Simulation summary

With r²SCAN, we obtain for Cd3HgS2Se2 [R3m] a minimum optical phonon frequency ω_min at the Γ point (imaginary modes negative) of 22.73 cm-1.
Calculations on the titanium magnesium carbide Ti3MgC [Pm-3m] with GAM yield a minimum optical phonon frequency ω_min at the Γ point (imaginary modes negative) of 153.1 cm-1.